First-principles data

Formula; Space group; Method; Remark; Result
Co-Pd compound Co8Pd3; C2/m; DFT (r2SCAN); doubtful: it includes the strain energy of another functional's geometry; energy of formation 0.0 eV per atom
1T-GeS2; P-3m1; DD-PBE0; -; calculated smallest direct gap 1.895 eV